First-principles data

| Formula | Space group | Case | Functional | Remark | Substitution energy [eV] |
|---|---|---|---|---|---|
| ScAl$_2$P$_3$ | P$\bar{6}$m2 | substitutional Se impurity at the P site (next to 6 Al), substitution level 1/12 | MS2 | doubtful: it includes the strain energy of another functional's geometry | -0.72 |
| ordered PtAl$_{0.25}$Ga$_{1.75}$ | P$\bar{4}$3m | substitutional Zn impurity at the Ga site (site 2 of 3), substitution level 1/28 | PBEsol | doubtful | 0.40 |
| YAlN$_2$ | R$\bar{3}$m | substitutional Zn impurity at the Y site, substitution level 1/7 | PET-OMat-S+D3(BJ) (machine-learned potential) | - | 3.81 |
| Al3NO3 | R-3m | Ge substituting for N, 1 in 4 | PBEsol | - | 8.78 |
| silicon dioxide | P6$_3$22 | substitutional N impurity at the O site (site 2 of 2), substitution level 1/24 | PBE | - | 5.40 |
| WMoSe4 | P-3m1 | Nb substituting for W, 1 in 6 | LDA | doubtful: it includes the strain energy of another functional's geometry | -0.77 |
| AlTlS$_2$ | P6$_3$/mmc | substitutional In impurity at the Al site, substitution level 1/8 | r2SCAN | - | 1.39 |
| ordered PbSe$_{0.5}$Te$_{0.5}$ | R$\bar{3}$m | substitutional Bi impurity at the Pb site, substitution level 1/14 | PBEsol | doubtful | 0.94 |
| Zr$_2$CN | R$\bar{3}$m | substitutional B impurity at the C site, substitution level 1/8 | r2SCAN | - | 1.13 |
| Ta$_2$WTiSi$_4$ | Pmm2 | substitutional Mo impurity at the Ta site (next to 6 Si, 2 Ta and 4 W), substitution level 1/8 | PBE | - | -0.06 |
| ThSc$_3$As$_4$ | Pm$\bar{3}$m | substitutional Sr impurity at the Th site, substitution level 1/4 | TPSS | doubtful: it includes the strain energy of another functional's geometry | 0.86 |
| zinc-blende AlP | F-43m | Ge substituting for P, 1 in 16 | PBEsol | doubtful | 2.38 |
| titanium disilicide | C2/c | substitutional Al impurity at the Si site (12-fold site), substitution level 1/20 | PET-OMAD-S (machine-learned potential) | - | 0.33 |
| Sc$_5$AlN$_6$ | P2/m | substitutional C impurity at the N site (site 2 of 4), substitution level 1/12 | LDA | doubtful: it includes the strain energy of another functional's geometry | 4.61 |
| ordered Mg$_{0.375}$Zn$_{0.625}$O | Pm | substitutional Cu impurity at the Mg site (site 2 of 3), substitution level 1/6 | PET-OMat-S (machine-learned potential) | - | 4.92 |
| C15 NbCr2 | Fd-3m | W substituting for Cr, 1 in 16 | PBEsol | - | 0.35 |
| ordered Ge$_{0.75}$Si$_{0.25}$O$_2$ | Cmmm | substitutional N impurity at the O site (site 3 of 3), substitution level 1/16 | MACE-MPA-0 (machine-learned potential) | - | 4.55 |
| TiSn2NbS8 | P3m1 | Bi substituting for Sn (site 2 of 2), 1 in 6 | PBE+D3(BJ) | - | 1.57 |
| ZrV$_2$ | I4$_1$/amd | substitutional Hf impurity at the Zr site, 1-in-8 doping, with +2.4% equibiaxial strain parallel to (001) | r2SCAN | - | -0.17 |
| Ta2O5 | Cmmm | Ti substituting for Ta, 1 in 8 | SevenNet-0+D3(BJ) (machine-learned potential) | - | 1.33 |
| Ag3Ga | Pm-3m | Zn substituting for Ga, 1 in 8 | MACE-MPA-0 (machine-learned potential) | - | -0.07 |
| lithium hexafluorobismuthate | R$\bar{3}$ | substitutional Hf impurity at the Bi site, substitution level 1/4 | PBEsol | doubtful: it includes the strain energy of another functional's geometry | -7.70 |
| C15 HfV$_2$ | - | substitutional Ta impurity at the Hf site, substitution level 1/8 | SCAN | doubtful: it includes the strain energy of another functional's geometry | -0.37 |
| MgRuSn$_4$ | I4/mcm | substitutional Ag impurity at the Mg site, substitution level 1/4 | r2SCAN | doubtful: it includes the strain energy of another functional's geometry | 0.66 |